Calculated properties

r2SCAN run on amorphous In-Ga-O with In:Ga = 1:2, O atom (bonded to 3 In and 1 Ga at 1.98 to 2.24 Å), defect-free, quenched sample 6 (remark: such values missed their lab check; a learned potential made the glass) finished: electric quadrupole coupling constant C_Q of the O-17 nucleus = 3.52 MHz, asymmetry ηQ of the quadrupole coupling tensor = 0.44
PBE0-D3(BJ)//ωB97X-D3(BJ) run on the gas-phase dissociative electron attachment e⁻ + MoCl5(OSiMe3) → MoCl4(OSiMe3)⁻ + Cl (remark: not checked against measurements) finished: reaction threshold energy from thermochemistry at 0 K = -2.09 eV
r²SCAN with a full core hole run on amorphous In-Ga-Zn-O (In:Ga:Zn = 3:1:2), mean spectrum of 56 random O atoms, defect-free, 1 eV broadening, energy scale calibrated to ZnO's measured peak (remark: not checked against measurements; a learned potential made the glass) finished: σ_peak of the O K-edge absorption (single peak) = 0.90 Mb
LDA run on monolayer SiS in the SnS structure, relaxed from a polar start (remark: not checked against measurements; the polarization's branch is taken from another method; another form is lower than the polar one) finished: in-plane 2D polarization = 632 pC/m, cation effective charge over the full polar displacement = 4.3 e
PBEsol run on 2-atom Mn cluster on the β-Si₃N₄(101̄0) surface with NH₂ and NH groups at 4.5 and 4.5 per nm², respectively, unreacted with the surface (remark: the same calculation in r2SCAN+rVV10 missed its lab check; may include a change of the surface itself) finished: ΔE(upright or heaped − flat-lying) = 0.30 eV
HSE06 run on α-Al₂O₃ (R3̄c, #167), (Ga_Al + Hᵢ) complex, charge 0, spin 1/2, about C3 symmetry, nucleus: Al with 6 O at 1.85 to 1.99 Å, 2.79 Å from the atom with the most spin, mean of 6 alike (remark: this charge is never the stable one) finished: ²⁷Al quadrupolar coupling constant = 1.90 MHz, asymmetry of the EFG tensor = 0.67, Voronoi spin population of the atom = -0.001 electrons
HSE06 run on near-interface In_Hf in an a-HfO₂/a-InGaZn₄O₇ stack, 1.1 Å into the amorphous HfO2 from interface 2, at a site bonded to 6 O (remark: one site in one model; a metastable level; involves a charge at which the stack's own anions bond to each other; this method missed its lab check) finished: (+1/0) charge transition level above the a-InGaZn₄O₇ VBM = 1.69 eV, E_CBM(a-InGaZn₄O₇) − ε(+1/0) = 0.78 eV, (+1/0) charge transition level above the a-HfO₂ VBM = 1.68 eV, E_CBM(a-HfO₂) − ε(+1/0) = 3.88 eV
RPBE//rev-vdW-DF2 run on the reaction C2H4* → 2 CH2* on Co/Si-terminated CoSi2(110) finished: activation energy from the adsorbed reactant = 1.44 eV, saddle-point energy with respect to the gaseous reactant = 0.59 eV